We ran HSE on H interstitial in amorphous In-Ga-Zn-O (In:Ga:Zn = 3:1:1) (168-atom model no. 4, E$_F$ = E$_{CBM}$, chemical potential from ½H$_2$) (remark: a learned potential made the glass; not checked against measurements; includes a lasting rearrangement of the glass) and found that its defect formation energy at the lowest-energy site (q = -1, OH beside two trapped electrons) is 0.43 eV.
When interstitial H in amorphous Ga-Zn oxide (Ga:Zn = 2:1) (168-atom sample no. 4, Fermi level at the conduction band minimum, against ½H2) is calculated with DD-PBE0 (remark: a learned potential made the glass; not checked against measurements), the E$_f$ at the most stable site (q = +1) is 0.03 eV.
When H interstitial in amorphous In-Al-Zn-O (In:Al:Zn = 3:1:2) (154-atom model no. 2, E$_F$ = E$_{CBM}$, chemical potential from ½H$_2$) is calculated with r²SCAN (remark: a learned potential made the glass; not checked against measurements; includes a lasting rearrangement of the glass), the defect formation energy at the lowest-energy site (q = -1, OH beside two trapped electrons) is -0.08 eV.
When H interstitial in amorphous In-Ga-Mg-O (In:Ga:Mg = 1:1:1) (154-atom model no. 1, E$_F$ = E$_{CBM}$, chemical potential from ½H$_2$) is calculated with HSE (remark: a learned potential made the glass; not checked against measurements), the lowest formation energy over sites at charge -1, considering only hydride configurations at -1 is 0.44 eV.
When interstitial hydrogen in amorphous indium hafnium oxide (In:Hf = 5:1) (averaged over samples, E$_F$ at the CBM, relative to ½H$_2$) is calculated with r²SCAN (remark: a learned potential made the glass; not checked against measurements), the E$_f$ at the most stable site (q = +1) is -1.16 eV and the lowest formation energy over sites at charge -1, considering only hydride configurations at -1 is 1.02 eV.
When interstitial H in amorphous In-Ga-Zn oxide (In:Ga:Zn = 4:1:1) (174-atom sample no. 1, Fermi level at the conduction band minimum, against ½H2) is calculated with HISS (remark: a learned potential made the glass; not checked against measurements), the lowest formation energy over sites at charge -1, considering only hydride configurations at -1 is 0.63 eV.
When H interstitial in amorphous In-Si-Zn-O (In:Si:Zn = 3:1:2) (145-atom model no. 1, E$_F$ = E$_{CBM}$, chemical potential from ½H$_2$) is calculated with DD-PBE0 (remark: a learned potential made the glass; not checked against measurements; includes a lasting rearrangement of the glass), the defect formation energy at the lowest-energy site (q = -1, OH beside two trapped electrons) is 0.01 eV.
We ran HSE on oxygen vacancy (V_O) in amorphous indium gallium zinc oxide with In:Ga:Zn = 10:1:1 (177-atom model no. 1, E$_F$ = E$_{CBM}$, chemical potential from ½O$_2$) (remark: a learned potential made the glass; not checked against measurements) and found that its E$_f$ at the most stable site (q = +2) is 1.06 eV.
When H interstitial in amorphous In-Ga-Zn-O (In:Ga:Zn = 2:2:1) (168-atom model no. 6, E$_F$ = E$_{CBM}$, chemical potential from ½H$_2$) is calculated with HISS (remark: a learned potential made the glass; not checked against measurements), the lowest formation energy over sites at charge -1, considering only hydride configurations at -1 is -0.14 eV.
We ran HSE on interstitial hydrogen in amorphous indium tin oxide (In:Sn = 9:1) (153-atom model no. 3, E$_F$ = E$_{CBM}$, chemical potential from ½H$_2$) (remark: a learned potential made the glass; not checked against measurements; includes a lasting rearrangement of the glass) and found that its defect formation energy at the lowest-energy site (q = -1, OH beside two trapped electrons) is 0.74 eV.
When H interstitial in amorphous In-W-Zn-O (In:W:Zn = 3:1:2) (155-atom model no. 1, E$_F$ = E$_{CBM}$, chemical potential from ½H$_2$) is calculated with HSE (remark: a learned potential made the glass; not checked against measurements; includes a lasting rearrangement of the glass), the defect formation energy at the lowest-energy site (q = -1, OH beside two trapped electrons) is -0.45 eV.
When H interstitial in amorphous In-Ga-Zn-O (In:Ga:Zn = 2:1:1) (171-atom model no. 5, E$_F$ = E$_{CBM}$, chemical potential from ½H$_2$) is calculated with HSE (remark: a learned potential made the glass; not checked against measurements), the lowest formation energy over sites at charge -1, considering only hydride configurations at -1 is 0.75 eV.
We ran HSE06 (relaxed in HSE06) on interstitial hydrogen in amorphous indium gallium oxide (In:Ga = 2:1) (180-atom model no. 5, E$_F$ = E$_{CBM}$, chemical potential from ½H$_2$) (remark: a learned potential made the glass; not checked against measurements) and found that its defect formation energy at the lowest-energy site (q = -1, OH beside two trapped electrons) is 0.53 eV.